Calculated properties

Within DFT-HSE06, NiAgSn8 in C222 is found to have a computed band-gap energy of 0.00 eV.